First-principles data

With revTPSS, we obtain for Ba2Sr2Au2O in I4/mmm, tetragonal (remark: doubtful: it includes the strain energy of another functional's geometry) a mixing enthalpy with respect to I4/mmm Ba4Au2O and I4/mmm Sr4Au2O of 65.51 meV atom⁻¹.